First-principles data

GGA-PBEsol run on K2BeGeCl6 (R3, no. 146) finished: mh* (harmonic average over directions) = 5.089 mₑ, Voigt–Reuss–Hill shear modulus = 3.09 GPa, Hill-averaged Young's modulus = 8.15 GPa, elastic stiffness c11 = 15.69 GPa, elastic stiffness c12 = 7.85 GPa
HSE run on hafnium niobium carbide Hf2NbC2 (R-3m, no. 166) finished: calculated E_gap = 0.0 eV
MACE-MPA-0 (machine-learned potential) run on intermetallic V5Pd (Cmmm, no. 65) finished: formation enthalpy = -0.1 eV atom⁻¹
GGA-PBEsol run on intermetallic LaCaCu2Ga2 (P-3m1, no. 164) finished: formation enthalpy = -0.4 eV atom⁻¹
GGA-PBEsol run on AlAsO4 (P2/c) finished: Debye temperature (elastic) = 841.5 K
GGA-PBEsol run on intermetallic Ba2AuIn3 (Cm, no. 8), +3% biaxial strain parallel to (001) finished: D(E) averaged from about 0.2 eV below to about 0.2 eV above EF = 0.759 states/eV per atom, strain energy Es = 10.46 meV atom⁻¹, average in-plane normal stress (+ tensile, − compressive) = 1.812 GPa
PET-OMat-S (machine-learned potential) run on Y5Si (C2/m) finished: formation enthalpy = -0.1 eV atom⁻¹
HSE run on CaCu2SiS4 (I-42m, no. 121) (remark: doubtful) finished: me* = 0.62 mₑ
r2SCAN+rVV10 run on BSeCl (Amm2, no. 38), +2% [010] uniaxial strain finished: strain energy Es = 0.356 meV atom⁻¹, σ_uniaxial (tensile > 0) = 0.302 GPa
HSE run on manganese mercury selenide MnHg3Se4 (P-42m, no. 111) finished: highest spin magnetic moment among all atomic sites = 4.465 Bohr magnetons
GGA-PBEsol run on intermetallic MoCo8 (I4/mmm, no. 139) finished: density = 9.751 g cm⁻³, avg. NN distance rNN = 2.426 Å, lattice parameter a = 7.434 Å, length of lattice vector c = 3.497 Å, mean distance between the molybdenum site and the 12 closest atoms = 2.507 Å
DFT-LDA run on TiPdAs (P-62m) (remark: doubtful: it includes the strain energy of another functional's geometry) finished: formation enthalpy = -0.8 eV atom⁻¹
DFT-LDA run on Ni2AgIn3 (Cmmm) finished: calculated E_gap = 0.0 eV
GGA-PBEsol run on indium gallium antimonide InGa2Sb3 (C222, no. 21) finished: Voigt–Reuss–Hill shear modulus = 26.31 GPa, Hill-averaged Young's modulus = 66.73 GPa, isotropic Poisson ratio (VRH) = 0.268, empirical-model Hv = 3.972 GPa, isotropic aggregate VP = 3.845 km s⁻¹, aggregate shear-wave velocity VS = 2.163 km s⁻¹
HSE run on C15 NbCr2 (Fd-3m) finished: D(E) averaged from about 0.4 eV below to about 0.4 eV above EF = 0.662 states/eV per atom
r²SCAN run on indium gallium arsenide In2Ga5As7 (I-4m2, no. 119) (remark: without LO-TO splitting) finished: highest optical phonon frequency at Γ = 272 cm-1